Simulation summary

r²SCAN run on tetragonal Hf3Nb5Ru4 (I4/mmm, no. 139), +2% uniaxial strain along [001], other dimensions held finished: nearest-neighbor distance averaged over all atoms = 2.808 Å, d_min(Nb–first shell) = 2.760 Å, first-shell Nb bond distance (max.) = 3.244 Å
r²SCAN run on tetragonal LaPt2Ge2 (I4/mmm, no. 139), on the lattice of LaFe2Ge2 finished: nearest-neighbor distance averaged over all atoms = 2.558 Å, mean bond length between the Pt site and its 4 nearest neighbours = 2.461 Å
r²SCAN run on orthorhombic ZrNbSi (Ima2, no. 46), on the lattice of ZrWSi finished: nearest-neighbor distance averaged over all atoms = 2.628 Å, mean bond length between the Nb site and its 4 nearest neighbours = 2.656 Å
r²SCAN run on cubic Co3PdMn4 (Im-3m, no. 229), on the lattice of Co3NiMn4 finished: nearest-neighbor distance averaged over all atoms = 2.478 Å, mean bond length between the Pd site and its 8 nearest neighbours = 2.478 Å
HSE run on orthorhombic K2ZnSe2 (Ibam, no. 72), on the lattice of K2ZnTe2 finished: nearest-neighbor distance averaged over all atoms = 2.929 Å, mean bond length between the Se site and its 2 nearest neighbours = 2.564 Å
r²SCAN run on Heusler ScPd2Sn (Fm-3m, no. 225), +3% uniaxial strain along [001], other dimensions held finished: nearest-neighbor distance averaged over all atoms = 2.860 Å, d_min(Sn–first shell) = 2.860 Å, first-shell Sn bond distance (max.) = 2.860 Å
r²SCAN run on tetragonal Ag2ZnAsS4 (I-42m, no. 121), on the lattice of Cu2ZnAsS4 finished: nearest-neighbor distance averaged over all atoms = 2.286 Å, mean bond length between the Ag site and its 4 nearest neighbours = 2.392 Å
GGA-PBEsol run on tetragonal AlHfPd2 (P4/mmm, no. 123), on the lattice of MgHfPd2 finished: nearest-neighbor distance averaged over all atoms = 2.780 Å, mean bond length between the Al site and its 8 nearest neighbours = 2.747 Å
HSE run on tetragonal Pb2In2O5 (P4/mmm, no. 123), on the lattice of Ba2In2O5 finished: nearest-neighbor distance averaged over all atoms = 2.274 Å, average first-shell bond length around the Pb site = 2.975 Å
r2SCAN+D3(BJ) run on rhombohedral PtSSe (R-3m, no. 166), +1.8% shear strain between [1-100] and [0001] finished: nearest-neighbor distance averaged over all atoms = 2.435 Å, d_min(S–first shell) = 2.410 Å, first-shell S bond distance (max.) = 2.412 Å
r2SCAN+D3(BJ) run on trigonal Ti2PtS4Se2 (P3m1, no. 156), on the lattice of Hf2PtS4Se2 finished: nearest-neighbor distance averaged over all atoms = 2.475 Å, mean bond length between the Ti site and its 6 nearest neighbours = 2.503 Å
rVV10 run on monoclinic MoGaOBr4 (C2, no. 5), on the lattice of MoGaOCl4 finished: nearest-neighbor distance averaged over all atoms = 2.371 Å, average first-shell bond length around the Br site = 2.518 Å
HSE run on monoclinic Rb4RuO4 (C2/m, no. 12), +1.12% shear strain between [100] and [010] finished: nearest-neighbor distance averaged over all atoms = 2.289 Å, d_min(Ru–first shell) = 1.880 Å, first-shell Ru bond distance (max.) = 1.881 Å
r²SCAN run on tetragonal WCo2Cu (I4/mmm, no. 139), on the lattice of WRh2Cu finished: nearest-neighbor distance averaged over all atoms = 2.653 Å, mean bond length between the Co site and its 12 nearest neighbours = 2.684 Å
r²SCAN run on TiHf2Ga (P4/mmm), on the lattice of TiNb2Ga finished: nearest-neighbor distance averaged over all atoms = 2.749 Å, mean bond length between the Hf site and its 12 nearest neighbours = 2.883 Å
HSE run on cubic CsRb2P (Fm-3m, no. 225), on the lattice of CsRb2As finished: nearest-neighbor distance averaged over all atoms = 3.729 Å, mean bond length between the P site and its 8 nearest neighbours = 3.729 Å
r²SCAN run on BaSrPtBr (P21/m), on the lattice of BaSrPtI finished: nearest-neighbor distance averaged over all atoms = 3.211 Å, mean bond length between the Br site and its 6 nearest neighbours = 3.583 Å
r2SCAN+D3(BJ) run on trigonal HfNbSe2Te2 (P-3m1, no. 164), on the lattice of HfTiSe2Te2 finished: nearest-neighbor distance averaged over all atoms = 2.745 Å, mean bond length between the Nb site and its 6 nearest neighbours = 2.650 Å
r²SCAN run on monoclinic InGaBAs3 (Cm, no. 8), on the lattice of InGaBP3 finished: nearest-neighbor distance averaged over all atoms = 2.166 Å, average first-shell bond length around the As site = 2.192 Å
r²SCAN run on Rb2HfIBr5 (I4mm), +2.25% shear strain between [110] and [001] finished: nearest-neighbor distance averaged over all atoms = 2.907 Å, d_min(I–first shell) = 2.872 Å, first-shell I bond distance (max.) = 2.872 Å
HSE run on WO3 (P4/nmm), +4.5% shear strain between [001] and [110] finished: nearest-neighbor distance averaged over all atoms = 1.807 Å, first-shell O bond distance (max.) = 1.890 Å
r²SCAN run on tetragonal Hg4S2SeTe (I-42m, no. 121), on the lattice of Cd4S2SeTe finished: nearest-neighbor distance averaged over all atoms = 2.613 Å, mean bond length between the Hg site and its 4 nearest neighbours = 2.648 Å
r²SCAN run on Y2ScInN4 (P4/mmm), +3% biaxial strain in the (001) plane, other dimensions held finished: nearest-neighbor distance averaged over all atoms = 2.371 Å, d_min(In–first shell) = 2.371 Å, first-shell In bond distance (max.) = 2.454 Å
HSE run on LuMoO4Br (P-1), +1.6% uniaxial strain along [001], other dimensions held finished: nearest-neighbor distance averaged over all atoms = 1.981 Å, d_min(O–first shell) = 1.739 Å, first-shell O bond distance (max.) = 1.813 Å